| Formula | Space group | System | Theory | Remark | Result |
|---|---|---|---|---|---|
| reaction Zr(N(CH3)2)4* → Zr(N(CH3)2)3* + N(CH3)2* on Si-terminated ZrSi2(021) (axes c < a < b) | - | - | harmonic transition-state theory on RPBE//rev-vdW-DF2 | the reactant is unbound in this method, so this means little | log10 of the forward rate constant in s⁻¹ (200 °C) 11.5; log10 of the forward rate constant in s⁻¹ (300 °C) 11.8; log10 of the forward rate constant in s⁻¹ (400 °C) 12.0 |
| BF_ads → B_ads + F_ads on the (321) surface of molybdenum | - | - | harmonic transition-state theory on optB88-vdW//rev-vdW-DF2 | the same calculation in rev-vdW-DF2 missed its lab check on barriers | log10 of the forward rate constant in s⁻¹ (200 °C) 5.9; log10 of the forward rate constant in s⁻¹ (300 °C) 7.0; log10 of the forward rate constant in s⁻¹ (400 °C) 7.8; log10 of the backward rate constant in s⁻¹ (300 °C, per site at unit coverages) 3.3 |
| orthorhombic germanium selenide | - | substitutional Cl on the Se site (Cl_Se) | DD-RSH-CAM | - | distance from the Cl atom to its nearest neighbour, Ge (charge +1) 2.48 Å; displacement of the Cl atom from the lattice site (charge +1) 0.24 Å; distance from the Cl atom to its nearest neighbour, Ge (charge -1) 2.37 Å; displacement of the Cl atom from the lattice site (charge -1) 0.20 Å |
| In-Ga-Zn oxide (amorphous, 1:1:2 metal atomic ratio) | - | O atom (bonded to 1 In, 1 Ga and 1 Zn; 3.25 Å from the defect) at an O vacancy (charge +2; the missing O was bonded to 1 In, 1 Ga and 2 Zn; nearest metals Zn at 2.4 Å, In at 2.5 Å, Zn at 2.7 Å, Zn at 2.9 Å and Ga at 3.0 Å) | r²SCAN | not checked against measurements; a learned potential made the glass; includes a lasting rearrangement of the glass; without the cell's charged background, about 0.2 eV higher per unit of positive charge; with the core hole its sign may differ | initial-state O 1s binding-energy shift (relative to its element's mean in the defect-free film) -0.14 eV; initial-state O 1s binding-energy shift (relative to the same atom without the defect) 0.07 eV |
| reaction of Zn(C2H5)2 with SiHCl3 to form Zn(SiCl3)(C2H5) and C2H6 in the gas phase | - | - | ωB97M-V//ωB97X-D3(BJ) | - | Eckart tunneling factor at the highest transition state (100 °C) 5.7; Eckart tunneling factor at the highest transition state (200 °C) 2.6; Eckart tunneling factor at the highest transition state (300 °C) 1.8; Eckart tunneling factor at the highest transition state (400 °C) 1.5 |
| adsorbate-free (111) surface of CoSi2 with Si/Co/Si as its top three atomic layers | - | C atom (in C2H5; bonded to 3 H and C) of reacted GaEt3 (split into C4H10Ga (on Co and Si) and C2H5 (on Si)), surface concentration Γ = 0.91 nm⁻² | RPBE ΔSCF on r2SCAN+rVV10 geometries | its lab check passed, but had no case like this; other products may be lower | core-level C 1s binding energy (from the Fermi level, calibrated to one measured line) 283.97 eV |
| CF4 adsorbed on Rh(211) | - | - | r2SCAN+rVV10//rev-vdW-DF2 | the same calculation in rev-vdW-DF2 missed its lab check; the slab's lower magnetic state isn't used | adsorption energy (negative if bound) -0.28 eV; formation energy (against HF(g), CH4(g) and H2(g)) 2.25 eV |
| hydrogen-terminated GaN(0001) surface | - | neutral Si atom on Ga's site, 3/4 ML H, 1.05 nm² supercell | r2SCAN+rVV10 | this method missed its lab check; the polar slab has an unscreened field; the reference has a trapped carrier, so it depends on that one's depth | segregation energy from the fifth atomic layer to the top atomic layer (a covered site) (negative if favourable) -0.54 eV; segregation energy from the fifth atomic layer to the top atomic layer (a threefold site) (negative if favourable) -0.18 eV; segregation energy from the fifth atomic layer to the third atomic layer (negative if favourable) -0.51 eV |
| (0001)-oriented β-Si3N4 with surface concentrations of 6.0 × 10¹⁴ NH2/cm² and 6.0 × 10¹⁴ NH/cm² | - | Hf atom (bonded to 4 O, and to N of the surface) of intact adsorbed Hf(OMe)4, surface concentration Γ = 0.67 nm⁻² | r2SCAN ΔSCF on r2SCAN+rVV10 geometries | not checked against measurements; less sure for a transition metal in a compound | core-level Hf 4f7/2 binding-energy shift (relative to Hf bonded to 4 O in gaseous Hf(OMe)4) -1.34 eV; initial-state part of the Hf 4f7/2 shift (relative to Hf bonded to 4 O in gaseous Hf(OMe)4) -0.41 eV; final-state (screening) part of the Hf 4f7/2 shift (relative to Hf bonded to 4 O in gaseous Hf(OMe)4) -0.93 eV |
| Ge2 Sr1 Zn2 | I4/mmm, no. 139 | structure optimized with r2SCAN | LAK + Boltzmann transport with a constant relaxation time | the same calculation in r2SCAN missed its lab check on Hall coefficients for a constant mean free path | ordinary weak-field Hall coefficient at 295 K (negative if electron-like) (field along a) 9.32 ×10⁻¹⁰ m³/C; ordinary weak-field Hall coefficient at 295 K (negative if electron-like) (field along c) 2.53 ×10⁻¹⁰ m³/C; ordinary weak-field Hall coefficient at 295 K (negative if electron-like) (averaged over directions) 7.06 ×10⁻¹⁰ m³/C |
| *NbBr5 + *SiH3 → *NbBr4 + *SiH3Br on Si-terminated NbSi2(10-12) | - | - | RPBE//rev-vdW-DF2 | this method puts whole depositions too far uphill | reaction energy (each species adsorbed separately) -0.36 eV |
| electron-induced heterolytic cleavage GeH2(CF3) → GeH(CF3)⁺ + H⁻ in the gas phase | - | - | r2SCAN-D4//ωB97X-D3(BJ) | not checked against measurements | thermochemical threshold energy at 0 K 11.04 eV |
| the gas-phase reaction HCHO → HCO + H | - | - | ωB97M(2)//PBE0-D3(BJ) | not checked against measurements | reaction enthalpy at 298 K 366.3 kJ/mol |
| gaseous AsOBr3⁻ | - | doublet, anion of: tribromooxoarsenic | ωB97X-D3(BJ) | - | As-O distance 1.613 Å; As-Br distance (center to ligand) 2.502 Å; smallest Br-As-Br angle 110 degrees; largest Br-As-Br angle 111 degrees; Br-As-O angle 109 degrees |
| bare Ru(0001) | - | inhibitor layer of CF3COOH (bound by CF3COOH → C2O2F3* + ½ H2), 1.57 nm² cell, 0.6 molecules per nm² | r2SCAN+rVV10 | - | mean length of the O-Ru bonds to the surface 2.11 Å; mean Bader charge of a molecule's largest adsorbed fragment -0.67 e; change in the cell's dipole moment from the uninhibited surface (positive if its positive end points outward) -0.18 e Å |
| low-density amorphous structure of InGaZnO4 at 5.24 grams per cubic centimetre | - | O atom (neighbours Ga at 1.87 Å (which has 4 O), In at 2.06 Å (4 O), Zn at 2.14 Å (4 O); 2.46 Å from the defect) at an O vacancy (charge +2; the missing O was bonded to 2 Ga and 1 Zn; nearest metals Zn at 1.7 Å, Ga at 2.6 Å, Ga at 2.8 Å, Ga at 3.6 Å and Ga at 3.7 Å) | r2SCAN with a full core hole | such values missed their lab check; a learned potential made the glass; includes a lasting rearrangement of the glass | shift of the onset of the O K-edge absorption (relative to the same atom without the defect) -0.01 eV; shift of the centroid of the O K-edge absorption (relative to the same atom without the defect) -0.55 eV |
| gas-phase reaction B(NiPr2)3 → B(NHiPr)(NiPr2)2 + propene | - | - | transition-state theory on ωB97M-V//PBE0-D3(BJ) | not checked against measurements | log10 of the high-pressure rate constant in s⁻¹ (200 °C) -18.0; log10 of the high-pressure rate constant in s⁻¹ (300 °C) -12.4; log10 of the high-pressure rate constant in s⁻¹ (400 °C) -8.4 |
| YAG garnet | - | substitutional As on the O site (As_O) | G0W0 from r2SCAN + r2SCAN relaxation energies | an unsure finite-size correction; the host's gap may be too narrow; not converged with the cell's size; not checked against measurements | transition level above valence band (+3/+1) 3.47 eV |
| WC (tungsten carbide) | P-6m2, no. 187 | substitutional Ru on the W site (Ru_W) | RPBE on r2SCAN geometries | not checked against measurements | solution energy (against bulk Ru and bulk W) 1.15 eV |
| the aqueous reaction SiH2(NH2)(NHSiH3) + H3PO4 → P(O)(OH)2(OSiH2NH2) + SiH3(NH2) | - | undissociated molecules at 1 mol/L in pure water, no explicit solvent | ωB97M-V/C-PCM//B3LYP-D4 | checked against only a few measurements | Gibbs energy of reaction at 25 °C -36.0 kJ/mol |
| In-Ga-Zn oxide (amorphous, 3:1:2 metal atomic ratio) | - | O atom (neighbours Ga at 1.90 Å (which has 4 O), Zn at 1.96 Å (3 O), Zn at 2.08 Å (4 O), In at 2.26 Å (5 O); 2.98 Å from the defect) at an O vacancy (charge +2; the missing O was bonded to 1 In and 2 Zn; nearest metals Zn at 2.2 Å, In at 2.6 Å, Zn at 2.9 Å, Zn at 3.2 Å and In at 3.2 Å) | LAK on r2SCAN geometries | such values missed their lab check; a learned potential made the glass | quadrupole coupling C_Q of ¹⁷O 2.41 MHz; field-gradient asymmetry η 0.59 |
| the reaction AlCl3I* → AlCl3* + I* on Al-terminated Al3Ta(110) | - | - | rev-vdW-DF2 | this method missed its lab check | activation barrier from the adsorbed reactant 0.53 eV |
| an O vacancy with added NH near the interface of amorphous HfO2 on amorphous In2O3 | - | 0.0 Å into the amorphous HfO2 from interface 1 | r²SCAN | one site in one model; a lower structure may be missing; not checked against measurements | binding energy (positive if bound) relative to a free NH radical (Fermi level at the CBM of amorphous In2O3) 2.93 eV |
| ML CuInP2S6 (CuInP2S6 prototype) | - | initially polar structure relaxed under +4% biaxial strain, P pointing up | PBEsol with spin-orbit coupling | not checked against measurements | valence band maximum relative to the vacuum above (at K) -5.938 eV; conduction band minimum relative to the vacuum above (at Γ) -4.644 eV |
| Ge(100)-(2×1), with one H on each dimer atom | - | reaction Ge-H* + BCl3 → Ge-Cl* + BHCl2, 1.28 nm² cell | ωB97M-V//r2SCAN+rVV10 with a CCSD(T) cluster correction | r2SCAN+rVV10 missed its lab check on barriers | transition-state energy (relative to the separated reactants) 0.31 eV |
| NbN | P-6m2 | Cu migration by the vacancy mechanism, on N's site, paired with a vacancy of N | optB86b-vdW on r2SCAN geometries | the same calculation in r2SCAN missed its lab check | activation energy of diffusion at a fixed vacancy concentration 1.95 eV |
| Rh on Zr's site in amorphous Cu50Zr50 | - | mean over sites | PBEsol on r2SCAN geometries | not checked against measurements; a learned potential made the glass; only 1 site gave a value | substitution energy (against bulk Rh and bulk Zr) -0.48 eV |
| pristine W(110) | - | Mo atom (in Cl2Mo; bonded to 2 Cl, and to 4 W of the surface) of reacted MoCl5 (split into Cl2Mo (on W) and 3 × Cl (on W)), surface concentration Γ = 0.88 nm⁻² | r2SCAN ΔSCF on r2SCAN+rVV10 geometries | not checked against measurements; other products may be lower; less sure for a transition metal in a compound | core-level Mo 3d5/2 binding-energy shift (relative to Mo bonded to 6 C in gaseous hexacarbonylmolybdenum, after adding the adsorbate-free surface's work function) -2.34 eV; initial-state part of the Mo 3d5/2 shift (relative to Mo bonded to 6 C in gaseous hexacarbonylmolybdenum, after adding the adsorbate-free surface's work function) 0.80 eV; final-state (screening) part of the Mo 3d5/2 shift (relative to Mo bonded to 6 C in gaseous hexacarbonylmolybdenum, after adding the adsorbate-free surface's work function) -3.14 eV |
| gas-phase reaction Ir(iPr-amd)3 + H2O → Ir(OH)(iPr-amd)2 + HiPr-amd | - | iPr-amd: N,N'-diisopropylacetamidinato | PBE0-D3(BJ) | not checked against measurements; the saddle lies below the separated products; the barrier from the reactants' complex may be much higher | activation enthalpy at 298 K (one step, from separated reactants) 86.9 kJ/mol; activation entropy at 298 K and 1 bar (one step, from separated reactants) -156 J/(mol K) |
| In-Ga-Zn oxide (amorphous, 2:1:1 metal atomic ratio) | - | O atom (bonded to 3 In and 1 Ga at 2.00 to 2.29 Å), quenched structure 6, no defects | HSE06 on r2SCAN geometries | such values missed their lab check; a learned potential made the glass | quadrupole coupling C_Q of ¹⁷O 1.37 MHz |
| gas-phase dissociation Mo(iPrCp) → Mo + iPrCp | - | - | B2GP-PLYP-D3(BJ)//ωB97X-D3(BJ) | not checked against measurements | bond dissociation energy at 0 K 2.44 eV |
| N at the coincidence interface of Rh(111) with N-terminated wurtzite AlN(000-1) | - | one solute atom per 0.75 nm², matched at 4:3 surface cells, rotated by 30°, AlN strained by -0.1% and -0.1% | RPBE | the same calculation in r2SCAN missed its lab check; an idealized interface, with no sites tried inside the AlN | Rice-Wang change in the work of separation per solute atom (negative if embrittling) (solute on the Rh fracture surface) -1.56 eV |